Computed values

Formula	System	Functional	Remark	Etch product desorption energy [eV]
α-AlF3(01-12) at the pentacoordinated surface site	reaction Al(PEt3)* + 3 F* → Al vacancy + AlF3(PEt3)(g) at a top Al atom (originally bonded to 5 F), 1.92 nm^2 surface supercell	rev-vdW-DF2//r²SCAN+rVV10	not checked against measurements	4.94